Computed values

According to HISS+SOC, Ba4SiGe (R-3m) has a calculated E_g^dir of 0.436 eV.